Simulation summary

According to harmonic transition-state theory on RPBE//rev-vdW-DF2, dissociation of adsorbed SiH2I2 into SiHI2* and H* on Si-terminated NbSi2(10-12) (remark: it probably has a faster way to split; no saddle, as the path falls straight to the products; further bonds break past the saddle) has a log10 of the reverse rate coefficient in s⁻¹ per surface site at 300 °C, for unit coverages of the reacting species of 9.7 and a log10 of the reaction probability per gas-surface collision at 300 °C of -2.4. According to harmonic transition-state theory on rev-vdW-DF2, the reaction MoH(Cp)* → MoH* + (Cp)* on Si-terminated tetragonal MoSi2(112) (remark: this method missed its lab check on barriers; the surface itself rearranges; no saddle, and the path may rise further) has a log10 of the reverse rate coefficient in s⁻¹ per surface site at 300 °C, for unit coverages of the reacting species of 12.8. According to harmonic transition-state theory on RPBE//rev-vdW-DF2, the reaction HCOOH* → HCO* + OH* on Ru(10-15) precovered with 0.6 cymene per nm² (1.69 nm² cell, cymene: p-cymene) (remark: the search may have missed a lower arrangement of the layer) has a log10 of the reverse rate coefficient in s⁻¹ per surface site at 300 °C, for unit coverages of the reacting species of 1.0. At the harmonic transition-state theory on RPBE//rev-vdW-DF2 level, the reaction of adsorbed H2O with adsorbed I to form adsorbed HI and adsorbed OH on the Al-terminated (110) facet of Al3Ti shows a log10 of the reverse rate coefficient in s⁻¹ per surface site at 300 °C, for unit coverages of the reacting species of 10.8. At the harmonic transition-state theory on RPBE//rev-vdW-DF2 level, the elementary step AlH(N(CH3)3)* → Al(N(CH3)3)* + H* over Ir(111) shows a log10 of the reverse rate coefficient in s⁻¹ per surface site at 300 °C, for unit coverages of the reacting species of 12.0. According to harmonic transition-state theory on optB88-vdW//rev-vdW-DF2, the reaction TiCpCl3* → TiCpCl2* + Cl* on Si-terminated C49-TiSi2(021) (axes a < c < b) (remark: the same calculation in rev-vdW-DF2 missed its lab check on barriers; the surface itself rearranges; DFT didn't follow the whole path) has a log10 of the reverse rate coefficient in s⁻¹ per surface site at 300 °C, for unit coverages of the reacting species of -4.0. At the harmonic transition-state theory on optB88-vdW//rev-vdW-DF2 level, the dissociation of adsorbed Al(CH3CH(CH2)CH3)(Cp) into adsorbed Al(CH3CH(CH2)CH3) and adsorbed Cp on the Al/Co-terminated CoAl(110) surface (remark: the same calculation in rev-vdW-DF2 missed its lab check on barriers) shows a log10 of the reverse rate coefficient in s⁻¹ per surface site at 300 °C, for unit coverages of the reacting species of 10.5. According to harmonic transition-state theory on optB88-vdW//rev-vdW-DF2, the reaction Al(dmap)I2* → Al(dmap)I* + I* on Al/Ni-terminated NiAl(110) (dmap: 1-dimethylamino-2-propoxide) (remark: the same calculation in rev-vdW-DF2 missed its lab check on barriers; the barrier may be far too high, as the path may not begin at the reactant's lowest pose; the path may not begin at the reactant's pose; no saddle was found on the path) has a log10 of the reverse rate coefficient in s⁻¹ per surface site at 300 °C, for unit coverages of the reacting species of 2.6 and a log10 of the reaction probability per gas-surface collision at 300 °C of 0.0. At the harmonic transition-state theory on rev-vdW-DF2 level, dissociation of adsorbed CH2OH into HCHO* and H* on Si-terminated TaSi2(10-12) (remark: this method missed its lab check on barriers; the surface itself rearranges) shows a log10 of the reverse rate coefficient in s⁻¹ per surface site at 300 °C, for unit coverages of the reacting species of 1.8. According to harmonic transition-state theory on RPBE//rev-vdW-DF2, breakdown of RhH(CO)4 already adsorbed on rhodium (111) into RhH(CO)3* and CO* (remark: the barrier may be far too high, as the path may not begin at the reactant's lowest pose; it probably has a faster way to split) has a log10 of the reverse rate coefficient in s⁻¹ per surface site at 300 °C, for unit coverages of the reacting species of 1.6 and a log10 of the reaction probability per gas-surface collision at 300 °C of 0.0. According to harmonic transition-state theory on r²SCAN+rVV10//rev-vdW-DF2, the reaction WCl4* → WCl3* + Cl* on Si-terminated tetragonal WSi2(112) (remark: the same calculation in rev-vdW-DF2 missed its lab check on barriers; no saddle, as the path falls straight to the products; a reactant or product has no intact minimum) has a log10 of the reverse rate coefficient in s⁻¹ per surface site at 300 °C, for unit coverages of the reacting species of -7.2. According to harmonic transition-state theory on RPBE//rev-vdW-DF2, the reaction N(CH3)3* → CH3N(CH2)CH3* + H* on Cu(111) has a log10 of the reverse rate coefficient in s⁻¹ per surface site at 300 °C, for unit coverages of the reacting species of 10.5 and a log10 of the reaction probability per gas-surface collision at 300 °C of -12.5.